{"formula": "V2N", "sg": "P-31m, trigonal", "case": "Cd_N center, lowest of the nonequivalent sites, elemental-reference or zero-vacancy-energy bounds for the rich limits, equilibrium with other compounds disregarded", "xc": "r2SCAN", "remark": "not checked against measurements", "solution energy of Cd under V-rich conditions, relative to bulk Cd [eV]": 6.31, "solution energy of Cd under N-rich conditions, relative to bulk Cd [eV]": 9.60}
{"formula": "interstitial Mo in amorphous As2Se3", "case": "charge +5, Fermi level at the gap centre, ⟨lowest-energy site⟩ averaged over the simulation cells", "xc": "r²SCAN+rVV10 on r²SCAN geometries", "remark": "not checked against measurements; a learned potential made the glass; the guest binds to a flaw of the glass in some cells", "insertion energy relative to bulk Mo [eV]": 3.70, "dissolution energy with respect to a free Mo atom [eV]": -2.28}
{"formula": "amorphous-phase GeO2", "case": "one HF molecule, most favorable site in one cell, center to nearest glass atom 2.54 Å before insertion, shortest contact after insertion 1.59 Å for H–O", "xc": "PBE0-D3(BJ) on r²SCAN+rVV10 geometries", "remark": "not checked against measurements; a learned potential made the glass", "insertion energy (from the gas phase, negative when bound) [eV]": -0.44}
{"formula": "V2AlC", "sg": "P63/mmc", "case": "interstitial Na", "xc": "PBEsol on r²SCAN geometries", "remark": "not checked against measurements", "heat of solution of Na from bulk sodium [eV]": 6.31}
{"formula": "an extra Rh atom in amorphous Si4O5N2", "case": "charge +2, Fermi level at mid-gap, mean over cells' lowest sites", "xc": "DD-PBE0 on r²SCAN geometries", "remark": "not checked against measurements; a learned potential made the glass; an electronic state is unsure; this method may prefer other sites", "dissolution energy with respect to a free Rh atom [eV]": 0.40}
{"formula": "amorphous La2Si2O7", "case": "one H2O molecule, at one cell's lowest site, centred 1.77 Å from the nearest atom of the undisturbed glass, closest contact H to O 1.46 Å", "xc": "r²SCAN+rVV10", "remark": "not checked against measurements; a learned potential made the glass; bonds of the glass change; for the intact gas, which may also react with the glass; the energy may include a settling of the glass; a lower site may be missing", "insertion energy (from the gas phase, negative when bound) [eV]": -0.91, "ZPE correction to the solution energy [eV]": 0.09}
{"formula": "an extra Ni atom in amorphous Y2O3", "case": "charge -1, Fermi level at mid-gap, mean over cells' lowest sites", "xc": "r²SCAN+rVV10 on r²SCAN geometries", "remark": "not checked against measurements; a learned potential made the glass; charge or spin leaves the guest in some cells; the glass settled further in some cells; an electronic state is unsure", "insertion energy relative to bulk Ni [eV]": 2.86, "dissolution energy with respect to a free Ni atom [eV]": -1.99}
{"formula": "Ta4N5", "sg": "I4/m, tetragonal", "case": "B_i center, preferred site, B with 3 N nearest neighbors, B2H6 as B source and H2 as by-product", "xc": "PBEsol on rescaled r²SCAN geometries", "remark": "not checked against measurements", "solution energy E_sol excluding zero-point energy [eV]": 2.85, "zero-point-corrected dissolution energy (zero-point term from r²SCAN) [eV]": 2.56}